Simulation summary

[r2SCAN + T-matrix and Boltzmann transport] AlN (aluminum nitride), vacant Al lattice site, q = -3, defect density 1×10²⁰ cm⁻³, without phonon-carrier scattering (remark: this method missed its lab check on dopants that give free carriers; the defect's scattering is probably a little low; a lower structure may have been missed; this charge state may not be the stable one): defect contribution to the mean phonon scattering rate at 2 THz = 1.4 ns⁻¹, defect contribution to the mean phonon scattering rate at 3 THz = 8.8 ns⁻¹, defect contribution to the mean phonon scattering rate at 4 THz = 100 ns⁻¹, defect contribution to the mean phonon scattering rate at 6 THz = 140 ns⁻¹, defect contribution to the mean phonon scattering rate at 8 THz = 170 ns⁻¹, defect contribution to the mean phonon scattering rate at 12 THz = 140 ns⁻¹
[RPBE] surface monovacancy on the (11-21) facet of hcp ruthenium, unreconstructed surface (remark: the same calculation in r2SCAN missed its lab check on pure metals' adatoms; this ideal face wouldn't be stable in equilibrium; the path runs obliquely to this direction): migration barrier parallel to [1-10] = 1.13 eV, migration energy Em for motion across [1-10] = 1.13 eV
[transition-state theory on optB88-vdW//r2SCAN+rVV10] m-ZrO2(-111) hydroxylated with 4.5 bridging OH nm⁻², tetrakis(tert-butoxo)hafnium adsorbed, surface cell area 1.33 nm², p = 10 Pa (remark: not checked against measurements; includes a rearrangement of the surface): log₁₀ of the equilibrium fractional surface coverage of the undissociated molecule at 250 °C, reactions excluded = 0.0
[r2SCAN + a Boltzmann size-effect model] hexagonal close-packed zinc, monocrystalline with (10-10) top facet, current flow in the plane of that facet and normal to [-12-10], zero surface specularity: electrical resistivity as a 5 nm thin film at 295 K = 13.3 μΩ-cm, electrical resistivity as a 10 nm thin film at 295 K = 10.7 μΩ-cm, electrical resistivity as a 20 nm thin film at 295 K = 9.18 μΩ-cm
[RPBE on r2SCAN geometries] an extra W atom in amorphous W2C, relaxed from the largest voids, mean over sites (remark: not checked against measurements; a learned potential made the glass; the glass settled further at some sites): heat of solution relative to bulk W = 1.10 eV
[HSE06 ΔSCF] o-phase HfO2(100) on an amorphous SiO2 layer, Hf atom (bonded to 6 O at 2.04 to 2.28 Å; 0.9 Å into the orthorhombic HfO2 from the interface) in a stack (remark: atoms' shifts narrowly missed their lab check; one small model of the interface; the frozen core made Hf's shifts 21% too large in test molecules): Hf 4f photoelectron peak shift in binding energy, zeroed at the mean line within the orthorhombic HfO2 film = 0.53 eV
[ωB97X-D3(BJ)] transition state for gas-phase ligand exchange between Ni(CH2CHCH2)2 and AlCl3 to give Ni(CH2CHCH2)Cl and Al(CH2CHCH2)Cl2, 2-step reaction in the singlet state, step 1: Ni-C internuclear distance for the bond broken in going from reactants to products = 2.09 angstrom, Mayer bond order (MBO) of the Ni–C bond cleaved during the reaction = 0.77, Al-Cl internuclear distance for the bond broken in going from reactants to products = 2.20 angstrom, Mayer bond order (MBO) of the Al–Cl bond cleaved during the reaction = 0.81, Ni–Cl distance (bond formed in the reaction) = 2.32 angstrom, Mayer bond order (MBO) of the Ni–Cl bond created during the reaction = 0.46
[CCSD(T)//ωB97X-D3(BJ)] dissociative ionization of gaseous HSCH2CH2SH into HSCHCH2SH + H⁺ + 2 e⁻ by electron impact, parent molecule: 1,2-ethanedithiol (remark: not checked against measurements): thermodynamic energy threshold E_thr at 0 K = 17.56 eV